{"formula": "AuSbTe", "sg": "No. 15", "case": "gap: own, wavelength: 589, thickness: 500", "xc": "r2SCAN with independent particles and r2SCAN's gap, where absorption reaches 1 per μm", "remark": "by direct transitions alone, 0.15 eV above the indirect gap", "photon energy at which absorption reaches 1 per μm [eV]": 0.63}
{"formula": "ZnSc2Se4", "sg": "No. 62", "case": "gap: G0W0, wavelength: 589, thickness: 500", "xc": "r2SCAN with independent particles and G0W0's gap, where absorption reaches 1 per μm", "remark": "0.43 eV above the gap", "photon energy at which absorption reaches 1 per μm [eV]": 3.01}